Simulation summary

* tetragonal AlCoCu (I4mm, #107): hybrid DFT (HSE06) DOS near E_F (about ±0.2 eV) 0.272 states/eV per atom, average Fermi velocity 7.295 10⁵ m/s, G_H 85.66 GPa, E_Hill 218.5 GPa, ν_VRH 0.275, speed of sound (longitudinal, polycrystalline) 6.238 km/s
* tetragonal Al2Cu2HfZn2Zr (P-4m2, #115): r2SCAN+SOC DOS near E_F (about ±0.2 eV) 0.282 states/eV per atom
* eta-AuSn4 (Ccce, #68), -3% axial strain in the [100] direction: r2SCAN+rVV10 DOS near E_F (about ±0.2 eV) 0.396 states/eV per atom
* LaCuO3 (R-3c), -1.2% uniaxial strain along [0001]: DFT (LDA) DOS near E_F (about ±0.2 eV) 0.271 states/eV per atom
* tetragonal CuGeTi2 (P4/mmm, #123), -0.5% isotropic strain within the (001) plane: optPBE-vdW DOS near E_F (about ±0.2 eV) 1.017 states/eV per atom, average Fermi velocity 2.574 10⁵ m/s, E(ε) − E(0) 0.268 meV/atom, avg. in-plane stress (+ = tension) -0.542 GPa
* Ti2Hf3WC3 (P3m1): DFT (LDA) DOS near E_F (about ±0.2 eV) 0.781 states/eV per atom
* tetragonal Ir2Nb5Ta (P-4m2, #115): hybrid DFT (HSE06) DOS near E_F (about ±0.2 eV) 0.370 states/eV per atom
* tetragonal FeLaSb2 (P4/nmm, #129): AM05 (remark: not the ground state; doubtful) DOS near E_F (about ±0.2 eV) 0.771 states/eV per atom
* W4Pd (Fmmm): rev-vdW-DF2 DOS near E_F (about ±0.2 eV) 0.564 states/eV per atom
* rhombohedral MoPd4 (R-3m, #166), +1.5% biaxial strain parallel to (0001), zero out-of-plane strain: rSCAN DOS near E_F (about ±0.2 eV) 1.297 states/eV per atom
* tetragonal MoNi4 (I4/m, #87), -3% isotropic strain within the (001) plane: revTPSS DOS near E_F (about ±0.2 eV) 1.095 states/eV per atom
* rhombohedral Al5As3N2 (R3m, #160): DFT (PBEsol) DOS near E_F (about ±0.2 eV) 0.106 states/eV per atom
* HfPtPd2 (P4/mmm): DFT (r2SCAN) DOS near E_F (about ±0.2 eV) 0.170 states/eV per atom, average Fermi velocity 3.707 10⁵ m/s, Drude plasma energy ħω_p averaged over directions 2.526 eV, in-plane Drude plasma frequency 2.512 eV, bare c-axis plasma frequency ω_p,c 2.552 eV, ρ × λ (directional average) 58.63 10⁻¹⁶ Ω m²
* orthorhombic NbW2 (Cmcm, #63), -2.4% isotropic strain within the (100) plane: MS2 DOS near E_F (about ±0.2 eV) 0.414 states/eV per atom
* tetragonal CuHfZr2 (P4/mmm, #123): DFT (PBEsol) DOS near E_F (about ±0.2 eV) 0.793 states/eV per atom, average Fermi velocity 2.930 10⁵ m/s
* Co4FeRu3 (Im-3m): PBEsol+SOC DOS near E_F (about ±0.2 eV) 1.655 states/eV per atom, maximum site-projected spin moment 3.003 μ_B, largest magnitude of the atomic orbital moment μ_L 0.083 μ_B
* orthorhombic B4MoNbV2 (Amm2, #38): hybrid DFT (HSE06) DOS near E_F (about ±0.2 eV) 0.283 states/eV per atom
* VPt5 (P4/mmm): TM DOS near E_F (about ±0.2 eV) 1.161 states/eV per atom
* tetragonal GeHf2 (I4/mcm, #140), -0.5% axial strain in the [110] direction: optB88-vdW DOS near E_F (about ±0.2 eV) 0.361 states/eV per atom, E(ε) − E(0) 0.325 meV/atom, uniaxial stress (tension positive) -1.039 GPa
* orthorhombic Ge2SiSn (Fmm2, #42), +4.5% biaxial strain parallel to (010), zero out-of-plane strain: SOGGA DOS near E_F (about ±0.2 eV) 0.087 states/eV per atom, E(ε) − E(0) 41.29 meV/atom, avg. in-plane stress (+ = tension) 5.240 GPa
* monoclinic CN3Nb2V2 (P2/m, #10): AM05 DOS near E_F (about ±0.2 eV) 0.459 states/eV per atom
* Ta2CrMn2Fe (C2/m): DFT (PBEsol) DOS near E_F (about ±0.2 eV) 1.305 states/eV per atom, near-E_F spin polarization -11.98 %, G_H 93.11 GPa, E_Hill 248.5 GPa, maximum site-projected spin moment 1.134 μ_B, ν_VRH 0.335
* tetragonal CrTa2 (P4/nmm, #129): hybrid DFT (HSE06) DOS near E_F (about ±0.2 eV) 0.791 states/eV per atom
* tetragonal AsGaInSb (P4mm, #99), +1.5% biaxial strain parallel to (001), zero out-of-plane strain: hybrid DFT (HSE06) DOS near E_F (about ±0.2 eV) 0.325 states/eV per atom, average Fermi velocity 8.860 10⁵ m/s, E(ε) − E(0) 4.229 meV/atom, avg. in-plane stress (+ = tension) 1.569 GPa
* NbCo2Zn (Fm-3m): DFT (PBEsol) DOS near E_F (about ±0.2 eV) 0.660 states/eV per atom, average Fermi velocity 2.300 10⁵ m/s, near-E_F spin polarization 55.65 %, maximum site-projected spin moment 0.538 μ_B
* tetragonal AsBi2GaIn2 (I-4m2, #119), cell parameters taken from In2GaAsSb2: optB86b-vdW DOS near E_F (about ±0.2 eV) 0.075 states/eV per atom
* tetragonal ScZnZr (P4/nmm, #129), cell parameters taken from ScZrAl: DFT (PBEsol) DOS near E_F (about ±0.2 eV) 1.202 states/eV per atom, Drude plasma energy ħω_p averaged over directions 3.500 eV, in-plane Drude plasma frequency 3.841 eV, bare c-axis plasma frequency ω_p,c 2.692 eV, ρ × λ (directional average) 12.73 10⁻¹⁶ Ω m², (ρλ)_ab 10.49 10⁻¹⁶ Ω m²
* WMoIrCu (Pmmm): DFT (PBEsol) DOS near E_F (about ±0.2 eV) 0.874 states/eV per atom, average Fermi velocity 3.916 10⁵ m/s, G_H 110.5 GPa, E_Hill 294.1 GPa, ν_VRH 0.331, speed of sound (longitudinal, polycrystalline) 5.266 km/s
* tetragonal GaTi2Zn (P4/mmm, #123): AM05 DOS near E_F (about ±0.2 eV) 0.909 states/eV per atom, average Fermi velocity 2.981 10⁵ m/s
* orthorhombic B2Os (Pmmn, #59), -1% isotropic strain within the (001) plane: HSEsol DOS near E_F (about ±0.2 eV) 0.131 states/eV per atom, E(ε) − E(0) 4.340 meV/atom, avg. in-plane stress (+ = tension) -7.964 GPa
* monoclinic GeSiSn2 (Cm, #8): WC DOS near E_F (about ±0.2 eV) 0.400 states/eV per atom
* tetragonal In2KNaSi2 (P4mm, #99): LAK (remark: doubtful) DOS near E_F (about ±0.2 eV) 0.148 states/eV per atom